Ge (Fd-3m) with Ti on 3.12% of the Ge sites (1.4×10²¹ cm⁻³), periodic array of neutral dopants, at the undoped r2SCAN lattice, no spin-orbit coupling, conduction band edge taken at L / r²SCAN (remark: not checked against measurements) / free carriers per dopant in the host bands: 0.00
c-elemental silicon, Li-Au pair (Li_i–Au_Si), net charge -2 e / r²SCAN (remark: such values missed their lab check; one k-point can split like atoms by about 0.3 eV; the frozen core may make Si's shifts 10 to 20% too large) / ΔEB(Si 2p) relative to the perfect crystal (initial state, mean of 3 atoms 2.2 Å from the defect centre): -1.06 eV / ΔEB(Si 2p) relative to the perfect crystal (initial state, mean of 3 atoms 3.1 Å from the defect centre): -0.48 eV / Si 2p XPS binding energy shift from the pristine host (initial-state approximation, one atom 3.5 Å away from the defect center): -1.26 eV / ΔEB(Si 2p) relative to the perfect crystal (initial state, mean of 3 atoms 3.6 Å from the defect centre): -0.32 eV / ΔEB(Si 2p) relative to the perfect crystal (initial state, mean of 2 atoms 4.0 Å from the defect centre): -0.66 eV / ΔEB(Si 2p) relative to the perfect crystal (initial state, mean of 3 atoms 4.8 Å from the defect centre): -0.73 eV